PET-OMAD-S (machine-learned potential) predicts that B1 Ga1 In2 Sb4 (space group Pm, No. 6) has an excess enthalpy over a mechanical mixture of P3m1 InBSb2 and P3m1 InGaSb2 of 4.824 meV/atom.
PBEsol+DMFT gives the Fe-Pt-Co-Mn compound FePtCo2Mn8 (space group Pm, No. 6) a maximum dynamically screened moment of a d shell in the paramagnetic state of 1.277 Bohr magnetons, an instantaneous d-shell moment (maximum over sites) of 2.413 Bohr magnetons and a mass enhancement m*/m of 2.369.
r2SCAN gives C1 O2 Zr6 (space group P-31m, No. 162) a lattice constant a of 5.683 Å, a lattice constant c of 5.230 Å, a calculated density of 6.714 g/cm^3, an average nearest-neighbor distance ⟨dNN⟩ of 2.291 Å and a shortest interatomic contact of 2.285 Å.
PBEsol gives cesium barium tin telluride (Cs2BaSn2Te4) (space group C2/m, No. 12) a theoretical widest DOS gap near the Fermi level EF of 0.659 eV and a theoretical gap between the highest occupied and lowest unoccupied levels of 0.659 eV.
r2SCAN gives potassium thallium vanadium selenide (K2TlVSe4) (space group I-42m, No. 121) a volume per atom of 30.6 A^3/atom.
r²SCAN+rVV10 predicts that a neutral Sc-on-In antisite (site 1 of 2) in NaScIn2Cl6 (space group R3) (30-atom cell) (remark: doubtful: the cells may be in different spin or electronic states, so their differences needn't come from the stated change) has a total magnetic moment per cell of 2 Bohr magnetons and a maximum local spin moment of 0.575 Bohr magnetons.
optB86b-vdW gives neutral Sn on the Pd site (site 2 of 5) in Nb-Pd-Sn compound NbPd12Sn3 (space group P4/mmm, No. 123) (relative to the pure elements, supercell of 32 atoms) (remark: doubtful: it includes the strain energy of another functional's geometry) a defect formation enthalpy ΔHf of 2.10 eV.
r²SCAN+SOC predicts that a neutral vacant N site in scandium hafnium nitride (ScHfN2) (space group P6_3/mmc, No. 194) (32-atom supercell) has a N(E) within ~0.4 eV of EF of 0.283 states/eV per atom.
r²SCAN+D3(BJ)-ATM gives substitutional Ag on the Cd site in cadmium zinc selenide (CdZn2Se3) (space group I-4m2, No. 119) (1/5 substitution) a substitutional energy of 1.97 eV.
PBEsol gives the Mn-Fe-Ni compound Mn5Fe2Ni3 (space group Cmmm, No. 65) a polycrystalline longitudinal sound velocity of 6.044 km s⁻¹, a transverse sound velocity vt of the polycrystalline aggregate of 3.148 km s⁻¹ and a Debye temperature from elastic wave velocities of 467.0 K.
HSE06 predicts that barium lanthanum ruthenium oxide (BaLa2RuO6) (space group R-3, No. 148) has a lattice constant a of 6.264 Å and a lattice constant c of 14.02 Å.
vdW-DF-cx gives substitutional As on the Sn site (10-fold site) in Pd-Ag-Sn compound Pd2AgSn4 (space group R-3m, No. 166) (1/16 substitution) a N(E) within ~0.4 eV of EF of 0.390 states/eV per atom.